Simulation summary

| compound | space group | case | method | remark | result |
|---|---|---|---|---|---|
| ZrAg5 | C2/m | - | DFT (r2SCAN) | - | shortest interatomic contact 2.872 Å |
| Ge3Nb5Ti | R3 | - | hybrid DFT (HSE06) | - | E_f -0.1 eV/atom |
| Al6Co5Ni | Immm | - | DFT (r2SCAN) | doubtful: the average over energy may be far from the value at the Fermi level itself, and can even change the other way | near-Fermi-level density of states (DOS, window half-width ≈ 0.4 eV) 0.368 states/eV per atom |
| Ba3La4O9 | R3 | - | DSH | - | computed widest DOS gap near the Fermi level E_F 5.735 eV; computed HOMO-LUMO gap 5.735 eV |
| O3RuTi | P21/m | Cd_Ti, 1 out of 8 | AM05+U | doubtful: a missing or small moment may come from starting with too little spin, or none | total spin moment per cell 0.000 Bohr magnetons; maximum atom-resolved spin moment 0.002 Bohr magnetons |
| (11-20) In2NTi2 surface | R-3m | 7.8 Å thick film | AM05 | - | near-Fermi-level density of states (DOS, window half-width ≈ 0.2 eV) 0.729 states/eV per atom |
| (11-20) ClF2K surface | R-3m | 13.0 Å thick film | SCAN+rVV10 | - | E_vac − E_CBM 2.9 eV |
| (100) Co8Rh surface | I4/mmm | 7.5 Å thick film | hybrid DFT (HSE06) | doubtful: it includes the strain energy of another functional's geometry | surface energy per unit area 2.2 J/m2 |